Calculated properties

compound; space group; functional; result
Ni2Ga2Si; No. 164; PET-OMat-S (machine-learned potential); "elastic constant C44 62.32 GPa; Poisson's ratio (Hill average) 0.291; longitudinal speed of sound in a polycrystal 5.578 km/s; transverse speed of sound in a polycrystal 3.030 km/s; elastic Debye temperature 423.0 K"
Ca2AgSb; No. 225; PET-MAD-S 1.6 (machine-learned potential); "longitudinal speed of sound in a polycrystal 3.817 km/s; transverse speed of sound in a polycrystal 2.148 km/s; elastic Debye temperature 237.7 K"